crystal; symmetry; system; theory; remark; result
Ir4CoAl5; P4/mmm; (110) surface, 6.3 Å film; PBEsol; -; "avg. NN distance rNN 2.519 Å; separation of the film's two opposite outermost atomic planes 4.415 Å; smallest interatomic separation 2.387 Å"
W3VSe8; P-6m2; I substituting for Se (site 3 of 4), 1 in 24; LDA; -; "mean density of states in a window of roughly ±0.4 eV centred on EF 0.257 states/eV per atom; spin polarization around the Fermi energy -9.46 %; total magnetization of the cell 1.516 μ_B; largest local magnetic moment (spin contribution) 0.543 μ_B"
TaPd7; C2/m; neutral Pd vacancy (next to 12 Pd), 32-atom cell, Pd-rich; r²SCAN+SOC; doubtful: it includes the strain energy of another functional's geometry; defect formation energy 1.5 eV
TiNiCuZn; F-43m; Pt substituting for Cu, 1 in 8; r²SCAN+rVV10; -; mean density of states in a window of roughly ±0.4 eV centred on EF 0.619 states/eV per atom
Ti2Co3NiGe4 (titanium cobalt nickel germanide); No. 21; -; r²SCAN; -; "mass density 7.527 g cm⁻³; avg. NN distance rNN 2.384 Å; cell length a 5.206 Å; b-axis lattice constant 10.13 Å; lattice constant c 5.204 Å; average nearest-neighbor distance around Ge (CN = 5) 2.298 Å"
RbNaSe (rubidium sodium selenide); No. 129; (100) slab, thickness t = 12.0 Å; HSEsol; doubtful: it includes the strain energy of another functional's geometry; surface energy per unit area 0.4 J/m2
CuAg3Cd2Ge2Se4Te4; P1; -; PBEsol; doubtful: the gap is so narrow that the bands may be crossed or inverted; calculated energy band gap 0.0 eV
Ti3Ru intermetallic; No. 63; -; HSE06; -; calculated energy band gap 0.0 eV
ordered Hf0.75Zr0.25S0.5Se1.5; No. 1; -; r²SCAN+D3(BJ); -; "calculated widest DOS gap near the Fermi level EF 0.807 eV; calculated ε(lowest unoccupied) − ε(highest occupied) 0.807 eV"
Ge3 Pb1 Si2; No. 20; -; r²SCAN; -; bulk modulus B 67 GPa
Hf3O (hafnium oxide); No. 182; (11-20) slab, thickness t = 8.3 Å; r²SCAN; -; E_vac − EF 3.5 eV
CaV2O5 (calcium vanadium oxide); No. 59; scandium-on-vanadium substitution, 1 of 8 replaced; PBEsol; -; substitution energy E_sub -2.4 eV
BeCdSi2As4; I-4; Al substituting for Cd, 1 in 4; HSE06; -; "calculated widest DOS gap near the Fermi level EF 1.523 eV; calculated ε(lowest unoccupied) − ε(highest occupied) 0.000 eV"
Zr2Pt2AlBi intermetallic; No. 122; -; r²SCAN; -; V/N 21 Å3/atom
C1 Cr1 Mo1 Si2 Y2(010) surface; No. 8; thickness t = 3.7 Å; PBEsol; -; mean density of states in a window of roughly ±0.2 eV centred on EF 0.763 states/eV per atom
ordered Tl2Cd0.5Hg0.5Se2; No. 10; -; r²SCAN; -; V/N 31 Å3/atom
strontium iron niobate; No. 14; neutral oxygen vacancy (site 3 of 3), simulation box of 40 atoms; PBEsol; not the ground state; "total magnetization of the cell 18 μ_B; largest local magnetic moment (spin contribution) 3.773 μ_B"
Sc4CoNi3 intermetallic; No. 123; (110) slab, thickness t = 11.0 Å; PET-OMat-S (machine-learned potential); -; surface energy per unit area 1.3 J/m2
Fe3Co2Ni7 intermetallic; No. 38; neutral carbon interstitial, simulation box of 24 atoms; r²SCAN; -; "mean density of states in a window of roughly ±0.4 eV centred on EF 0.558 states/eV per atom; spin polarization around the Fermi energy -49.51 %; total magnetization of the cell 33.59 μ_B; largest local magnetic moment (spin contribution) 3.176 μ_B"
CoPt5Ni6 intermetallic; No. 71; (001) slab, thickness t = 11.2 Å; r²SCAN; -; E_vac − EF 5.2 eV
ordered Hf2.5Zr0.5O; No. 5; -; r²SCAN; -; calculated energy band gap 0.0 eV
SrPb2F6 (strontium lead fluoride); No. 71; (001) slab, thickness t = 18.6 Å; HSE06; -; "avg. NN distance rNN 2.485 Å; separation of the film's two opposite outermost atomic planes 16.40 Å; smallest interatomic separation 2.403 Å"
Zr4Ru; I4/m; (101) surface, 12.1 Å film; v2-sregTM; -; E_vac − EF 3.3 eV
MAX-phase Ta2GaC; -; iridium-on-tantalum substitution, 1 of 16 replaced; WC; -; mean density of states in a window of roughly ±0.4 eV centred on EF 0.366 states/eV per atom
zirconium ditelluride; No. 186; -; rev-vdW-DF2; -; mean density of states in a window of roughly ±0.2 eV centred on EF 0.357 states/eV per atom
BaCu3O4 (barium copper oxide); No. 65; bismuth-on-copper substitution (site 2 of 2), 1 of 12 replaced; HSE06; doubtful: the cells may be in different spin or electronic states, so their differences needn't come from the stated change; "calculated widest DOS gap near the Fermi level EF 1.396 eV; calculated ε(lowest unoccupied) − ε(highest occupied) 0.639 eV"
Ta2RhCo intermetallic; No. 47; -; r²SCAN; -; bulk modulus B 247 GPa
BaAgInP2 (barium silver indium phosphide); No. 12; (110) slab, thickness t = 8.1 Å; BLYP; doubtful: it includes the strain energy of another functional's geometry; surface energy per unit area 0.3 J/m2
TiMo2Ge6 (titanium molybdenum germanide); No. 21; arsenic-on-germanium substitution (next to 5 Ge, 2 Mo and 3 Ti), 1 of 24 replaced; vdW-DF2; doubtful: it includes the strain energy of another functional's geometry; substitution energy E_sub 0.3 eV
orthorhombic CuGeO3; Pmma; Sb substituting for Ge, 12.5% Sb; PBEsol+DMFT; not the ground state; "maximum PM-phase persistent d-shell moment 0.871 μ_B; maximum instantaneous local moment of a d shell 0.947 μ_B"
NiAu7 intermetallic; No. 225; neutral gold vacancy (next to 12 Au), supercell size: 32 atoms, chemical potential limit: Ni-rich; MACE-MPA-0 (machine-learned potential); -; defect formation energy 0.4 eV
HfPdNiAl; P-6m2; neutral Al-on-Pd antisite, 32-atom cell, from the pure elements; HSE06; doubtful: it includes the strain energy of another functional's geometry; defect formation energy 0.9 eV